HfZr2Ag(110) (space group P4/mmm, #123), thickness t = 8.9 Å
functional: hybrid DFT (HSE06)
calculated VBM–CBM gap: 0.00 eV